{"formula": "NiPS3", "case": "sheet", "xc": "HSEsol", "remark": "not the ground state", "magnetization M [μ_B/atom]": 0.4}
{"formula": "atokite (Pd₃Sn)", "xc": "GGA-PBEsol", "melting point [K]": 1522, "experimental value": "melting point 1601 K"}
{"formula": "RbLiCu2Te2", "sg": "P-3m1", "xc": "DFT-LDA", "effective mass of electrons [mₑ]": 0.10}
{"formula": "Ba₂TiSnO₆", "sg": "Amm2, orthorhombic", "case": "+2.4% strain along [100], no Poisson relaxation", "xc": "GLLB-SC", "effective mass of electrons [mₑ]": 0.41}
{"formula": "La₂NiO₄", "sg": "Fmmm, orthorhombic", "case": "(110) biaxial strain, ε = +1.2%", "xc": "PET-OMat-S (machine-learned potential)", "elastic strain energy [meV atom⁻¹]": 2.794, "mean biaxial stress (tension positive) [GPa]": 2.664}
{"formula": "TaSi₅Ge₆", "sg": "Pmm2, orthorhombic", "xc": "PET-OMAD-S (machine-learned potential)", "bulk elastic modulus [GPa]": 76}
{"formula": "TaW₂Mo₃C₆", "sg": "P3m1, trigonal", "case": "(0001) biaxial strain, ε = +0.75%", "xc": "PET-MAD-S 1.6 (machine-learned potential)", "elastic strain energy [meV atom⁻¹]": 2.491, "mean biaxial stress (tension positive) [GPa]": 4.960}
{"formula": "BaPbSn2O6", "sg": "Amm2", "case": "+0.5% biaxial strain in the (001) plane", "xc": "PET-OMAD-S+D3(BJ) (machine-learned potential)", "remark": "without LO-TO splitting", "ω_max(Γ) [1/cm]": 688}
{"formula": "CaCo₉Cd₂", "sg": "P4/mbm, tetragonal", "xc": "GGA-PBE", "maximum local spin moment [Bohr magnetons]": 1.670}
{"formula": "Ge₃SiO₈", "sg": "R-3, rhombohedral", "xc": "GGA-PBEsol", "cell parameter a [Å]": 6.538, "unit-cell edge length c [Å]": 8.172, "calculated density [g/cm^3]": 6.159, "mean NN distance [Å]": 1.853, "shortest bond length from Ge to its first coordination sphere [Å]": 1.892, "maximum distance from Ge to its first-shell neighbors [Å]": 1.955}
{"formula": "Pt₂Ru₂GeSi", "sg": "R3m, rhombohedral", "xc": "SevenNet-l3i5 (machine-learned potential)", "mean atomic volume [Å^3/atom]": 16}
{"formula": "PbZrO3", "sg": "P4mm", "xc": "WC", "enthalpy of formation [eV atom⁻¹]": -2.7}
{"formula": "CrTi₆C₄Zr", "sg": "P-6m2, hexagonal", "xc": "PET-OMat-S (machine-learned potential)", "lowest optical phonon frequency at Γ (imaginary shown as negative) [1/cm]": 18.43}
{"formula": "HfTi₂NbSi₈", "sg": "Amm2, orthorhombic", "case": "(001) biaxial strain, ε = +3%", "xc": "DFT-LDA", "density of states N(E) averaged over approximately EF ± 0.4 eV [states/eV per atom]": 0.363}
{"formula": "FePd₆Au", "sg": "P4/mmm, tetragonal", "case": "(110) biaxial strain, ε = +1.5%", "xc": "EAM (force field)", "elastic strain energy [meV atom⁻¹]": 5.015, "mean biaxial stress (tension positive) [GPa]": 3.609}
{"formula": "Co", "sg": "Fm-3m", "case": "-2.4% biaxial strain in the (001) plane", "xc": "GGA-PBE", "magnetization M [μ_B/atom]": 1.7, "experimental value": "unstrained Co (fcc, Fm-3m): saturation moment per atom 1.8 μB"}
{"formula": "CuScF2Br2", "sg": "P4mm", "xc": "BLYP", "remark": "doubtful: it includes the strain energy of another functional's geometry", "enthalpy of formation [eV atom⁻¹]": -2.2}
{"formula": "CdZnSe₂", "sg": "R3m, rhombohedral", "xc": "GGA-PBE", "lowest optical phonon frequency at Γ (imaginary shown as negative) [1/cm]": 41.32}
{"formula": "GaFe₃O₆", "sg": "R3, rhombohedral", "xc": "GGA-PBEsol", "enthalpy of formation [eV atom⁻¹]": -1.4}
{"formula": "beta-lead dioxide", "xc": "r²SCAN", "lowest optical phonon frequency at Γ (imaginary shown as negative) [1/cm]": 46.44}
{"formula": "Cs2SnI6", "sg": "Fm-3m", "case": "-1% biaxial strain in the (001) plane", "xc": "PET-MAD-S 1.6+D3(BJ) (machine-learned potential)", "lowest optical phonon frequency at Γ (imaginary shown as negative) [1/cm]": 11.71}
{"formula": "Sc₄InAl₂GaN₈", "sg": "P2/m, monoclinic", "case": "+1% [010] uniaxial strain", "xc": "GGA-PBEsol", "mean atomic volume [Å^3/atom]": 11}
{"formula": "GaAl3N4", "sg": "Pm", "xc": "r²SCAN", "lowest optical phonon frequency at Γ (imaginary shown as negative) [1/cm]": 181.0, "orientationally averaged electronic relative permittivity εr,∞": 4.472, "zero-frequency electronic refractive index (directional average)": 2.115}
{"formula": "MnFe₂Ni₃", "sg": "P4/mmm, tetragonal", "case": "(001) biaxial strain, ε = -1%", "xc": "GGA-PBEsol", "magnetization M [μ_B/atom]": 1.3}